Computed values

Q: What does CCSD(T)//ωB97X-D3(BJ) give for gaseous TiClI (name: chloroiodotitanium) (remark: not checked against measurements; a ground state's spin is unsure)?
A: The adiabatic EA is 1.34 eV.

Task: estimate the LC-ωPBE-D3(BJ)/SMD//B3LYP-D4 result for the aqueous cleavage of the Ge-Si bond of Ge(SiH3)(OH)2-SiH3 (a cluster model of SiGe) by HF2⁻ (1 further explicit water, etchant at 1 mol/L, associative path) (remark: this method missed its lab check; with so few waters the separated reactants lie too high, so the etchant seems too reactive).
Answer: Gibbs free energy of the reactant complex relative to the separated reactants at 25 °C 17.4 kJ mol⁻¹, free energy of the Ge–F bond-forming transition state TS1 relative to the isolated reactants at 25 °C 56.9 kJ mol⁻¹, relative free energy ΔG of the adduct IM1 at 25 °C (separated reactants taken as zero) 43.0 kJ mol⁻¹, Gibbs free energy of the second intermediate (bond cleaved, new group on the central atom) relative to the separated reactants at 25 °C 137.3 kJ mol⁻¹, free energy of the third transition state (3 hydrogen transfers) relative to the isolated reactants at 25 °C 141.9 kJ mol⁻¹ and ΔG(separated reactants → product complex) at 25 °C -20.5 kJ mol⁻¹

Q: What does r²SCAN+rVV10 give for zinc blende GaN with Y on 25% of the cation sites (stress-free, one quasi-random Ga36Y12N48 cell) (remark: not checked against measurements)?
A: The lattice constant a is 4.675 Å.

Task: estimate the HSE06 ΔSCF on r²SCAN geometries result for an O atom (of a hydroxyl; neighbours Zn at 1.96 Å (which has 4 O), In at 2.22 Å (5 O); H at 0.963 Å; 0.96 Å from the defect) at interstitial H (charge -1; as a hydroxyl; nearest metals Zn at 2.4 Å, In at 2.7 Å, Ga at 3.0 Å, Zn at 3.4 Å and Zn at 4.0 Å) in amorphous InGaZnO4 of low density (4.75 g/cm³) (remark: a learned potential made the glass; metals trap two of the electrons, and in HSE06 such forms are almost never as stable as charge +1; includes a lasting rearrangement of the glass; without the cell's charged background, about 0.2 eV higher per unit of positive charge).
Answer: core-electron binding energy shift ΔCEBE of O 1s from the O mean in the defect-free film 1.43 eV